Simulation summary

crystal & space group & method & remark & enthalpy of mixing ΔH_mix from the I4/mmm end members MnSi2 and MnGe2 [meV per atom] \\
\hline
MnSiGe & Fmm2 & DFT-HSE06 & doubtful: it includes the strain energy of another functional's geometry & 90.52 \\
Mn2Si3Ge & Amm2 & DFT-PBEsol & - & 28.93 \\